Computed values

| Crystal | Space group | Theory | Theoretical direct QP gap minus fundamental QP gap (G_0W_0, SOC included) [eV] |
|---|---|---|---|
| Bi2Se2S | Pnma | G0W0@r2SCAN (with r2SCAN's spin-orbit coupling added) | 0.08 |